Simulation summary

monoclinic AlIn2AsSe3 (Cm), at a temperature of 300 K by r2SCAN+rVV10 => median free path (heat carriers) 45 nm, median speed (heat carriers) 1.7 km/s, median lifetime (heat carriers) 28 ps
cubic Sc5AgTe8 (F-43m) by r2SCAN+rVV10 (remark: without LO-TO splitting) => highest zone-center phonon frequency 255 cm-1